Simulation summary

We ran r2SCAN on an O atom (bonded to 2 In and 2 Zn; 3.64 Å from the defect) at interstitial H (charge +1; as a hydroxyl; nearest metals Zn at 2.5 Å, Zn at 2.5 Å, In at 2.8 Å, In at 2.8 Å and Ga at 2.9 Å) in underdense amorphous InGaZnO<sub>4</sub> of density 5.24 g/cm³ (remark: such values missed their lab check; a learned potential made the glass; includes a lasting rearrangement of the glass) and found that its quadrupole coupling C_Q of ¹⁷O is -1.92 MHz and its field-gradient asymmetry η is 0.69.